First-principles data

Within N12, the Ti₃CN₂ (010) surface (Cmcm, No. 63) (12.7 Å film) (remark: doubtful: it includes the strain energy of another functional's geometry) is found to have a surface formation energy of 1.56 J/m^2.
the Ba₉In₄ (101) surface (I4/m, No. 87) (5.4 Å film) was studied in HSE (remark: doubtful: it includes the strain energy of another functional's geometry), where its surface formation energy equals 0.29 J/m^2.
the HfCuGe₂ (101) surface (P4/nmm, No. 129) (10.4 Å film) was studied in GGA-PBEsol, where its surface formation energy equals 1.80 J/m^2.
the HfTi₂O (100) surface (Cmmm, No. 65) (6.9 Å film) was studied in r2SCAN+D3(BJ), where its surface formation energy equals 2.40 J/m^2.
Within HISS, the (110) surface of MnFe2Ni (P4mm) (5.2 Å film) (remark: doubtful: it includes the strain energy of another functional's geometry) is found to have a surface formation energy of 0.13 J/m^2.
the Ba₂PtNi (11-20) surface (R3m, No. 160) (4.3 Å film) was studied in MACE-MPA-0 (machine-learned potential), where its surface formation energy equals 0.45 J/m^2.
Within HSE12s, the WPd₄ (10-11) surface (R-3m, No. 166) (9.5 Å film) (remark: doubtful: it includes the strain energy of another functional's geometry) is found to have a surface formation energy of 1.82 J/m^2.
the LaNiSiN (100) surface (P4/nmm, No. 129) (5.7 Å film) was studied in GGA-PBEsol, where its surface formation energy equals 1.69 J/m^2.
the ScAl₂ (10-10) surface (P6₃/mmc, No. 194) (4.6 Å film) was studied in PET-MAD-S 1.6 (machine-learned potential), where its surface formation energy equals 1.39 J/m^2.
Within vdW-DF3-opt2, the Zr₂O (001) surface (P4₂/mnm, No. 136) (9.8 Å film) (remark: doubtful: it includes the strain energy of another functional's geometry) is found to have a surface formation energy of 1.99 J/m^2.
Within rev-vdW-DF2, the (100) surface of Ca2PdH4 (I4/mmm) (8.8 Å film) (remark: doubtful: it includes the strain energy of another functional's geometry) is found to have a surface formation energy of 1.09 J/m^2.
The (010) surface of CoPt5 (Cmmm) (11.6 Å film) was studied in MEAM (force field), where its surface formation energy equals 2.33 J/m^2.
the TiPt₂Cu (110) surface (P4/mmm, No. 123) (11.4 Å film) was studied in r2SCAN+SOC, where its surface formation energy equals 1.53 J/m^2.
Within r²SCAN, the HfNiGe (010) surface (Pnma, No. 62) (9.6 Å film) is found to have a surface formation energy of 2.33 J/m^2.
The (100) surface of MgAg8In2 (C2/m) (13.9 Å film) was studied in GGA-PBEsol, where its surface formation energy equals 0.95 J/m^2.
Within MACE-MPA-0 (machine-learned potential), the MgZr₂Sn (100) surface (I4/mmm, No. 139) (6.5 Å film) is found to have a surface formation energy of 1.27 J/m^2.